DFT results

formula & symmetry & method & G [GPa] & modulus of elasticity in tension [GPa] \\
\hline
orthorhombic Cu₂Lu₂O₅ & Pna2₁ & r2SCAN+U+rVV10 & 59 & 156 \\
thiogallate-type cadmium thioaluminate & - & r2SCAN+rVV10 & 23 & 60 \\